[DFT-PBEsol] tetragonal CuHg₂GaS₄ (No. 82): bulk modulus B_0 = 72 GPa
[DFT-PBEsol] La8Sb3As2S3 (C2/m): bulk modulus B_0 = 69 GPa